formula, system, functional, remark, equilibrium charge state with EF = E_VBM of Si₀.₇₅Ge₀.₂₅ [e], stable charge state at the CBM of Si₀.₇₅Ge₀.₂₅ [e]
interstitial H near the strained-Si₀.₇₅Ge₀.₂₅/Si(001) interface (pseudomorphic), "Si₀.₇₅Ge₀.₂₅, 1.3 Å from interface 1, bonding to Si: 2 at charge +1, 1 at charge -1", TASK, one site in one model; shallow levels aren't counted; its depth differs with its charge, 1, -1
N on Si's site near the interface of HfO2/SiO2 on Si0.75Ge0.25(001) strained to Si, "interface 1 (upper (001) face of Si₀.₇₅Ge₀.₂₅ under SiO₂), 2.7 Å into Si₀.₇₅Ge₀.₂₅", r²SCAN, one site in one model; shallow levels aren't counted, 0.00, -1
Si monovacancy in the vicinity of the Si₀.₇₅Ge₀.₂₅(001)/SiO₂ interface with Si₀.₇₅Ge₀.₂₅ biaxially strained to the Si lattice parameter, "Si₀.₇₅Ge₀.₂₅ side of interface 2, d = 8.9 Å, NN = 1 Ge + 3 Si", HISS, one site in one model; shallow levels aren't counted; a nearby site is lower; a lower state of another sort isn't counted, 1, -2